DFT results

BuOH adsorbed on amorphous SiO2 with 4.1 Si-CH3 per nm², coverage 0.69 per nm², intact / r2SCAN+rVV10 (remark: one small patch, and a learned potential made the glass) / shortest nonbonded distance from O of the adsorbed species to H of the substrate surface: 2.38 Å
(3-aminopropyl)triethoxysilane adsorbed on Si0.5Ge0.5(100)-(2×1), with one H on each dimer atom, coverage 0.41 per nm², intact / r2SCAN+rVV10 (remark: one random arrangement of the alloy) / shortest nonbonded distance from O of the adsorbed species to H of the substrate surface: 2.41 Å
dicobalt hexacarbonyl tert-butylacetylene adsorbed on β-Si3N4(0001) with 6.0 NH2 and 6.0 NH per nm², coverage 0.67 per nm², intact / r2SCAN+rVV10 / shortest nonbonded distance from O of the adsorbed species to H of the substrate surface: 2.42 Å / largest change in cobalt-carbon bond length on adsorption: 0.011 Å
Si(OEt)4 adsorbed on Si(100)-(2×1), with one H on each dimer atom, coverage 0.85 per nm², intact / r2SCAN+rVV10 / shortest nonbonded distance from O of the adsorbed species to H of the substrate surface: 2.48 Å